Compound & Symmetry & Theory & Calculated VBM–CBM gap [eV] \\
\hline
BiLaPbO6 & P312, trigonal & r2SCAN+rVV10 & 2.1 \\